PET-MAD-S 1.6 (machine-learned potential) predicts that RbLi2Sb in R-3m has a G_Hill of 12.57 GPa, an E_VRH of 30.15 GPa, a C11 of 61.77 GPa, a C12 of 7.15 GPa, a C13 of 1.06 GPa and a C33 of 24.77 GPa.

rev-vdW-DF2 predicts that YAgSe2 in P-421m, No. 113 has a CBM effective mass of 0.30 m_0.

PBEsol predicts that ZnTiN2 in P3m1, No. 156 has a static k value of 143.6.

G0W0+BSE gives AgBO2 in Cc an EB of the lowest-lying direct exciton of 0.622 eV and an index of refraction at 589 nm (excitons included) of 1.907.

HSE06 predicts that ZrCo2Sb2 in I4/mmm has a calculated bandgap energy of 0.00 eV.

r2SCAN gives BaCdF4 in Cmc21, No. 36 an atomic volume of 17.1 Å3/atom.

r2SCAN+D3(BJ)+SOC gives Cs3H2F in P-3m1 an atomic volume of 29.6 Å3/atom.

r2SCAN gives Mg3HgS2Se2 in R3m, No. 160 (in the Cd3HgS2Se2 lattice) an avg. NN distance rNN of 2.579 Å and an average Mg-site bond length (4 nearest neighbors) of 2.601 Å.

SevenNet-0 (machine-learned potential) predicts that Ta2WO8 in Cm, No. 8 ((001) in-plane biaxial strain of +0.75%) (remark: without LO-TO splitting) has a top zone-centre optical mode of 856 cm^-1.

PBEsol predicts that W2Ru3Cu3 in Amm2, No. 38 has a resistivity ρ at 300 K of 37.9 micro-ohm cm.

GAM predicts that Rb2Zn2AsSb in P-6m2, No. 187 (remark: without LO-TO splitting) has a top zone-centre optical mode of 186 cm^-1.

mBJ predicts that CaAlSbO in P63mc has a CBM effective mass of 0.31 m_0.

SevenNet-l3i5 (machine-learned potential) gives Pb5Se7 in C2/m, No. 12 (in the Sn5Se7 lattice) (remark: without LO-TO splitting) a top zone-centre optical mode of 146 cm^-1.

PBEsol predicts that TiNbMoPt in F-43m, No. 216 has a formation energy from the elements of -0.44 eV atom⁻¹.

LDA predicts that CdTiSeO6 in P312, No. 149 has an atomic volume of 11.3 Å3/atom.

MACE-MPA-0 (machine-learned potential) gives YZrPd2Sb2 in P-3m1, No. 164 a K0 of 99 GPa.